DFT results

Formula  Symmetry  System  Functional  Remark  Result
Zn8Cr  I4/mmm  -  LDA  -  DOS near EF (about ±0.4 eV) 0.342 states/eV per atom; spin polarization near the Fermi level 2.01 %; maximum atom-resolved spin moment 3.053 μ_B
Ruddlesden-Popper distrontium titanate  I4/mmm  substitutional Ce on the Ti site, 1/5 substitution  GAM  doubtful: it includes the strain energy of another functional's geometry  energy of substitution 1.31 eV